Computed values

| Compound | Symmetry | System | Functional | Remark | Result |
|---|---|---|---|---|---|
| CdZnSn2O6 | R3 | +2% biaxial strain in the (10-10) plane | MACE-MPA-0+D3(BJ) (machine-learned potential) | - | E_strain 5.872 meV per atom; mean in-plane stress σ∥ (positive = tensile) 3.595 GPa |
| Ni4GeSi3 | P2_1, no. 4 | -1.5% biaxial strain in the (001) plane | GFN1-xTB (tight binding) | doubtful: it relaxed to a cell whose proportions differ from the given one's by over 8% | E_strain 2.046 meV per atom; mean in-plane stress σ∥ (positive = tensile) -1.394 GPa |
| Ag4PdNiSn2 | Pm | +1% biaxial strain in the (001) plane | SevenNet-0 (machine-learned potential) | - | E_strain 0.498 meV per atom; mean in-plane stress σ∥ (positive = tensile) 0.457 GPa |
| Al2GaP2As | P3m1, no. 156 | +2% uniaxial strain along [11-20], other dimensions held | MACE-MPA-0+D3(BJ) (machine-learned potential) | - | E_strain 4.123 meV per atom; uniaxial stress (+ tensile, − compressive) 3.097 GPa |
| Ba2SrTi3O9 | Amm2, no. 38 | -2.25% uniaxial strain along [100] | MACE-MPA-0 (machine-learned potential) | - | E_strain 3.959 meV per atom; uniaxial stress (+ tensile, − compressive) -4.220 GPa |
| Zn2SnGeO6 | R3, no. 146 | +2.4% biaxial strain in the (0001) plane | PET-OMat-S (machine-learned potential) | - | E_strain 14.16 meV per atom; mean in-plane stress σ∥ (positive = tensile) 8.196 GPa |
| Cd2SeTe | R3m | +1.5% biaxial strain in the (0001) plane | bond-order (force field) | - | E_strain 3.624 meV per atom; mean in-plane stress σ∥ (positive = tensile) 1.213 GPa |
| Nb5MoN6 | Amm2, no. 38 | +2% uniaxial strain along [010] | PET-OMAD-S (machine-learned potential) | - | E_strain 4.869 meV per atom; uniaxial stress (+ tensile, − compressive) 7.365 GPa |
| layered double perovskite BaLaCo2O6 | - | +4.5% shear strain between [001] and [110] | PET-OMat-S (machine-learned potential) | - | E_strain 7.039 meV per atom; shear stress τ 4.102 GPa |
| zinc-blende ZnSe | F-43m | +3% biaxial strain in the (001) plane | MACE-MPA-0 (machine-learned potential) | - | E_strain 8.448 meV per atom; mean in-plane stress σ∥ (positive = tensile) 1.823 GPa |
| tungsten trisulphide (WS3) | Pm-3m, no. 221 | +2.4% biaxial strain in the (111) plane | GFN1-xTB (tight binding) | - | E_strain 10.91 meV per atom; mean in-plane stress σ∥ (positive = tensile) 2.749 GPa |
| WMo7 | P2/m | +2.4% shear strain between [001] and [010] | PET-OMat-S (machine-learned potential) | - | E_strain 3.063 meV per atom; shear stress τ 2.571 GPa |